Calculated properties

Formula	Space group	Theory	Result
Rb2MoS4 (dirubidium tetrathiomolybdate)	Pnma	r²SCAN+rVV10	field gradient Vzz (Mo) 1.23 ×10²¹ V/m²; field gradient's asymmetry (Mo) 0.50; quadrupole coupling size (Mo) 0.653 MHz; highest NQR line (Mo) 0.188 MHz
Fe3Rh4Al intermetallic	Pmmm	r²SCAN	interband ε2 (3 eV) 23; interband ε2 (5 eV) 6.5
Mn3Sn5Cl16	P1	r²SCAN+U+rVV10	formation energy -1.26 eV per atom
Rh2PtZn3	P4/mmm	r²SCAN	absorption of a small sphere in water (400 to 700 nm) 19 μm²/μm³; absorption of a small sphere in water (700 to 1350 nm) 6.5 μm²/μm³
EuGa2Se2S2	Cccm	r²SCAN+rVV10	nearest neighbours (Ga–S) 2.27 Å; nearest neighbours (Ga–Se) 2.42 Å; nearest neighbours (Eu–S) 3.12 Å
Na2PuSnCl8 (sodium plutonium tin chloride)	P2/m	r²SCAN+U	mean Bader charge (Na) 0.89 e; mean Bader charge (Pu) 2.08 e; mean Bader charge (Sn) 1.70 e; mean Bader charge (Cl) -0.70 e
Ba2In2O5	Ima2	r²SCAN	elastic constant (C44) 40.9 GPa; elastic constant (C55) 43.4 GPa; elastic constant (C66) 47.2 GPa
KMgAsTe3	P2_1/m	r²SCAN+rVV10	mean Bader charge (K) 0.81 e; mean Bader charge (Mg) 1.59 e; mean Bader charge (As) 0.26 e; mean Bader charge (Te) -0.89 e
IrPdZnGa intermetallic	P4mm	r²SCAN	bulk modulus 198 GPa
MnRhAs (manganese rhodium arsenide)	P-62m	r²SCAN	reflectance (450 nm) 49 %; reflectance (550 nm) 48 %; reflectance (633 nm) 47 %; reflectance (650 nm) 46 %
ZrVAl intermetallic	Imma	r²SCAN	site moments (Zr) 0.20 μB
DyYN2 (dysprosium yttrium nitride)	P4/mmm	r²SCAN shifted to the HSE06 gap	refractive index at 589 nm (across c) 2.96; refractive index at 589 nm (along c) 2.95